Computed values

Calculations on Fe substituting for Mn in MnSe (I-4m2) (1 in 16) with r2SCAN+rVV10 yield a substitution energy E_sub of 1.42 eV.

With r2SCAN-L, we obtain for a Ga atom occupying a Sn lattice site in MgTl2SnTe4 (I-42m) (1 in 4) (remark: doubtful: it includes the strain energy of another functional's geometry) a substitution energy E_sub of 0.29 eV.

With mBEEF, we obtain for a K atom occupying an Ag lattice site in AgBS2 (R3c) (1 in 6) (remark: doubtful: it includes the strain energy of another functional's geometry) a substitution energy E_sub of -2.39 eV.

With DFT-r2SCAN, we obtain for O substituting for N (site 2 of 2) in MgSc3N (P1) (1 in 6) a substitution energy E_sub of -2.15 eV.

With DFT-HSE06, we obtain for a Mo atom occupying a Pt lattice site in PtIn2 (Fm-3m) (1 in 8) (remark: doubtful) a substitution energy E_sub of 4.05 eV.

With DFT-PBEsol, we obtain for Ni substituting for Ge in chalcopyrite CdGeP2 (I-42d) (1 in 8) (remark: doubtful) a substitution energy E_sub of 1.08 eV.

With DFT-PBEsol, we obtain for a Sc atom occupying a Ti lattice site in TiS2 (I4_1/amd) (1 in 8) a substitution energy E_sub of -0.17 eV.

Calculations on a Sb atom occupying a Ge lattice site (5-fold site) in LaNiGe3 (I4mm) (1 in 15) with r2SCAN+SOC (remark: doubtful: it includes the strain energy of another functional's geometry) yield a substitution energy E_sub of 0.55 eV.

Calculations on a Cs atom occupying a K lattice site (12-fold site) in K8Na3Tl13 (R-3m) (1 in 8) with DFT-r2SCAN yield a substitution energy E_sub of 0.24 eV.

With DFT-HSE06, we obtain for As substituting for P in Ta4CoP (P4/mcc) (1 in 4) (remark: doubtful: it includes the strain energy of another functional's geometry) a substitution energy E_sub of 0.99 eV.

With BLYP, we obtain for La substituting for Y in YAu8Al2 (C2/m) (1 in 4) (remark: doubtful: it includes the strain energy of another functional's geometry) a substitution energy E_sub of 0.07 eV.

With PET-MAD-S 1.6 (machine-learned potential), we obtain for a Sc atom occupying a W lattice site in W2C (P-31m) (1 in 18) a substitution energy E_sub of -1.51 eV.

With DFT-PBEsol, we obtain for a Ti atom occupying a Hf lattice site in Hf2TaNbGe2 (Immm) (1 in 10) a substitution energy E_sub of 0.41 eV.

Calculations on a Co atom occupying a Cu lattice site in YCuBC (P4/nmm) (1 in 8) with TM (remark: doubtful: it includes the strain energy of another functional's geometry) yield a substitution energy E_sub of -0.33 eV.

Calculations on a Cd atom occupying a Hg lattice site in Ag2HgSnSe2Te2 (Fmm2) (1 in 4) with DFT (LDA) (remark: doubtful: it includes the strain energy of another functional's geometry) yield a substitution energy E_sub of -0.51 eV.

With r2SCAN+rVV10, we obtain for S substituting for O (4-fold site) in La3Ni2O6 (I4/mmm) (1 in 18) (remark: doubtful: it includes the strain energy of another functional's geometry) a substitution energy E_sub of 3.95 eV.